DFT results

compound & symmetry & system & theory & remark & surface energy [J/m2] \\
\hline
PtGe2 & Pnnm & (100) surface, 8.6 Å film & DFT (PBE) & doubtful: it includes the strain energy of another functional's geometry & 1.43 \\